Simulation summary

| Compound | Symmetry | System | Theory | Remark | Formation energy [eV] |
|---|---|---|---|---|---|
| Rh3PtAl4 | P4/mmm, tetragonal | Rh_Al⁰ (next to 8 Rh), 32 atoms per supercell, pure elements as reference | hybrid DFT (HSE06) | doubtful: it includes the strain energy of another functional's geometry | 3.25 |